{"formula": "a Si vacancy near the interface of Al2O3 on 4H-SiC(0001)", "case": "5.9 Å into the 4H-SiC from interface 1, the Si face, (0001), of 4H-SiC against Al2O3, at a site bonded to 4 C", "xc": "DFT-HSE06", "remark": "one site in one model; this method missed its lab check", "(-2/-3) charge transition level above the VBM of amorphous Al2O3 [eV]": 4.18, "(-2/-3) charge transition level below the CBM of amorphous Al2O3 [eV]": 1.25}